r2SCAN meta-GGA predicts that RbNa2Sc(PO4)2 (space group P-3m1) has an ε∞ of 2.78, a min ω_opt(Γ) of -126 cm⁻¹ and a wavenumber of the highest vibrational mode at the Brillouin zone center with TO–LO splitting of 1221 cm⁻¹. perturbation theory (r2SCAN) gives ordered RbIn0.5Al0.5Sn2 (space group P2_1) (temperature: 900, bands: hse06, carriers: electrons, doping: 19) a high-frequency dielectric constant used as input to AMSET of 19.1. HSE06 hybrid DFT predicts that Na2PdH4 (space group I4/mmm) has a calculated smallest valence-to-conduction band separation at the same k-point of 3.45 eV. r2SCAN meta-GGA predicts that Be4BN2 (space group P-3m1) has a volumetric mass density of 2.56 g/cm3, an energy relative to the most stable decomposition products of 221 meV/atom, a cohesive energy (E_coh) of 5.10 eV atom⁻¹ and a density of states at the Fermi level of 0.07 per eV per atom. r2SCAN+rVV10 predicts that RbTlGa2Te3 (space group C2/m) has an atomic volume of 34.0 Å³ per atom. DFT (PBEsol) gives CuNb3O8 (space group P1) a net magnetic moment μ of 0.00 μB per atom. r2SCAN meta-GGA gives ordered SrMg2In0.5Ga1.5N4 (space group P2/m) an atomic volume of 13.3 Å³ per atom. r2SCAN meta-GGA predicts that Tm3O4F (space group C2/c) has a bulk modulus of 165 GPa.